DFT results

- TiTa2WN4 (P3m1), (11-20) surface, 5.8 Å film: HSE06 (remark: doubtful: it includes the strain energy of another functional's geometry) surface energy γ 3.14 J/m2
- Li₂TiN₂ (P-3m1), (11-20) facet, thickness t = 9.1 Å: HSE06 surface energy γ 1.54 J/m2
- Ga2Al3O8 (C2/m), (100) surface, 4.5 Å film: LDA (remark: doubtful: it includes the strain energy of another functional's geometry) surface energy γ 1.30 J/m2
- Au₃In₃Sn (R-3), (0001) facet, thickness t = 11.3 Å: GGA-PBEsol surface energy γ 0.54 J/m2